Task: estimate the scalar-relativistic Hartree-Fock result for the strontium–tantalum neutral-atom pair in isolation (lowest electronic state found, spin-unrestricted) (remark: unlike r2SCAN's).
Answer: number of spin-up minus spin-down electrons with the atoms 0.9 Å apart 1, number of spin-up minus spin-down electrons with the atoms 1.4 Å apart 5, number of spin-up minus spin-down electrons with the atoms 1.5 Å apart 5 and number of spin-up minus spin-down electrons with the atoms 1.6 Å apart 5

Task: estimate the r²SCAN result for an O atom (bonded to 1 Ga and 3 Zn; 3.35 Å from the defect) at an O vacancy (charge +2; the missing O was bonded to 3 In and 1 Zn; nearest metals In at 2.2 Å, In at 2.4 Å, Zn at 2.5 Å, In at 2.5 Å and Zn at 3.1 Å) in glassy InGaZnO<sub>4</sub> (remark: such values missed their lab check; a learned potential made the glass).
Answer: ¹⁷O C_Q -2.47 MHz and quadrupolar asymmetry parameter η<sub>Q</sub> 0.35

Task: estimate the rev-vdW-DF2 result for an ordered monolayer of the carboxylic acid C12H24O2 (R-COOH → RCOO* + ½ H2, R = undecyl) on (111) face of bare copper (3.64 molecules per nm², 1 per cell) (remark: not checked against measurements).
Answer: SAM formation energy per molecule vs the unfunctionalized surface and gas-phase precursor (negative if exothermic) -1.43 eV, monolayer formation energy per unit area from the uncoated surface and the gas (negative if favourable) -5.2 eV/nm² and work function of the bare surface 5.07 eV

Q: What does rev-vdW-DF2 give for the band of the symmetric Ru-C stretch of CH bonded to two C and Ru (one mode per cell) at the reacting site after the step O-H* + Ru(EtCp)(dmpd) → O-Ru(EtCp)* + Hdmpd (dmpd = 2,4-dimethylpentadienyl) on Q³ α-cristobalite SiO<sub>2</sub>(101) surface (4.9 SiOH nm⁻²) (1.6 nm² cell) (remark: not checked against measurements; the product may have lower forms; less sure, as it couples to atoms that were held)?
A: The IR band intensity per simulation cell (electric field along the surface normal) is 1.4 km/mol.

Q: What does rev-vdW-DF2 give for the reaction HF* + O* → OH* + F* on Mo(110) precovered with 6.2 O per nm² (1.12 nm² cell) (remark: not checked against measurements)?
A: The Δ<sub>r</sub>E for separately adsorbed species is -0.64 eV.

Task: estimate the r²SCAN result for the Cl-doped (11-21)[1-100] symmetric tilt GB in hcp Ru (substituting for Ru 1.9 Å from the boundary plane, one solute atom per 0.84 nm²) (remark: this method missed its lab check).
Answer: E<sub>seg</sub> relative to a substitutional site in bulk Ru (negative if bound) -0.67 eV

Task: estimate the rev-vdW-DF2//r²SCAN+rVV10 result for the reaction O-H* + B2H6 → O-B2H5* + H2 on a-HfO<sub>2</sub> (6.7 OH/nm²) (1.19 nm² cell) (remark: r2SCAN+rVV10 missed its lab check on barriers; a lower path may exist; one patch of a glass that a learned potential made; other bonds change too).
Answer: activation energy from the adsorbed state 0.71 eV, E<sub>TS</sub> relative to the separated reactants 0.23 eV and max ΔE‡ from a minimum on the path 1.04 eV

Task: estimate the rev-vdW-DF2 result for the band of the rock of SiH3 bonded to Si (mixed with the motion of the slab's own bonds; 2 modes per cell) at the reacting site after the step SiH3Cl(g) → SiH3* + Cl* (at two bonded surface atoms (bare Si and bare Si)) on otherwise hydrogen-terminated Si(110) surface (1.3 nm² cell) (remark: the product may have lower forms).
Answer: intensity-weighted average harmonic wavenumber 516 cm-1

Q: What does ωB97M-V//ωB97X-D3(BJ) give for gaseous SO2Br2 (name: dibromodioxosulfur) (remark: not checked against measurements)?
A: The vertical ionisation energy (VIE) is 11.36 eV, the first adiabatic ionization energy is 11.00 eV, the VEA is 1.66 eV, the electron affinity E(optimized neutral) − E(optimized anion) is 3.15 eV and the anion VDE is 4.41 eV.

Q: What does r²SCAN+rVV10//rev-vdW-DF2 give for the surface reaction CH<sub>3</sub>C(O)CHCHCHCH_ads → CH<sub>2</sub>C(O)CHCHCHCH_ads + H_ads on single-crystal Rh(111) (remark: the same calculation in rev-vdW-DF2 missed its lab check; the slab's lower magnetic state isn't used)?
A: The E<sub>TS</sub> − E<sub>IS</sub>, with the adsorbed reactant as initial state is 0.45 eV.

Task: estimate the rev-vdW-DF2 result for solid Zr(C11H19NSi)Cl2 (C11H19NSi has SMILES CC(C)(C)[N-][Si](C)(C)c1ccc[cH-]1) (molecular crystal, space group P-1, 2 formula units per primitive cell, hypothetical packing copied from the Ti analogue, an ordered model of a disordered crystal).
Answer: density 1.548 g/cc

Q: What does r²SCAN give for an unsupported (10-10) film with a thickness of 0.56 nm, made of molybdenum phosphide (P-6m2) (4 atomic layers, unlike faces with the top one P-terminated)?
A: The g(E<sub>F</sub>), electronic density of states per atom at the Fermi level is 0.455 states/(eV atom).

Q: What does CCSD(T)//ωB97X-D3(BJ) give for the gas-phase dissociation SiH3(Me-amd) → SiH2(Me-amd) + H (Me-amd: N,N'-dimethylacetamidinato) (remark: not checked against measurements)?
A: The 0 K bond dissociation energy is 3.89 eV.

Task: estimate the DD-RSH-CAM result for a Ni interstitial (Ni<sub>i</sub>) in zinc telluride (remark: a lower state may be missing; this method missed its lab check on levels).
Answer: no-phonon line energy for electron trapping by the defect in charge state +2 2.06 eV, relaxation energy for electron capture in charge state +2 0.14 eV, mean phonon energy of the q → q − 1 electron-capture transition with q = +2 26 meV, classical nonradiative multiphonon (NMP) barrier for electron capture in charge state +2 6.36 eV, PL band maximum ħω_max for radiative capture of a CBM electron in charge state +2 1.91 eV and luminescence band width at room temperature for capture of an electron by the defect with charge +2 0.21 eV

Task: estimate the r²SCAN result for an O vacancy near the interface of monoclinic-phase ZrO<sub>2</sub>(001) on an amorphous SiO<sub>2</sub> layer (5.9 Å into the monoclinic ZrO2 from interface 1, at a site bonded to 3 Zr) (remark: one site in one model; the same calculation in HSE06 missed its lab check).
Answer: CTL (+2/+1) relative to the m-ZrO<sub>2</sub> VBM 2.82 eV and CTL (+1/0) relative to the m-ZrO<sub>2</sub> VBM 3.35 eV

Task: estimate the rev-vdW-DF2 result for an ordered monolayer of the phosphonic acid C18H39O3P (R-PO(OH)2 → RPO3H* + H*, R = octadecyl, H* on a surface anion) on adsorbate-free monoclinic ZrO<sub>2</sub>(-111) surface (2.25 molecules per nm², 1 per cell) (remark: this kind of calculation missed its lab check; protons moved, so the layer isn't quite the equation's product).
Answer: monolayer height, measured from the uncoated surface's highest atom to the molecules' highest atom with H omitted 11.8 Å